formula, symmetry, case, theory, result, experimental value
ordered SnS0.5Se1.5, P-3m1, -, r²SCAN+D3(BJ), harmonic mean of the directional hole effective masses 0.668 mₑ, -
ordered Sn0.25Si0.75, Fmm2, "ε_biax = +1.5% in the (010) plane, all other strains zero", SevenNet-l3i5 (machine-learned potential), lowest optical phonon frequency at Γ (imaginary shown as negative) 136.3 cm^-1, -
GeBiSbTe4, R-3m, at p = 8 GPa, r²SCANh, calculated band gap 0.00 eV, "GeBiSbTe4 (trigonal, R-3m) at ambient pressure: band gap 0.2 eV"
Na2CuSbO4, P-6m2, -, SevenNet-0 (machine-learned potential), volume per atom 14.3 A^3/atom, -
CdZnSeTe, R3m, -0.8% biaxial strain in the (0001) plane, PBE, calculated band gap 0.64 eV, -
TaVNb2O10, P1, -1.5% biaxial strain in the (010) plane, MACE-MPA-0 (machine-learned potential), volume per atom 13.9 A^3/atom, -
Sr2TiNbO6, P4/mmm, +1.6% uniaxial strain along [110], PBEsol, volume per atom 12.5 A^3/atom, -
ScIn2Al3N6, P3m1, -, r2SCAN, volume per atom 12.8 A^3/atom, -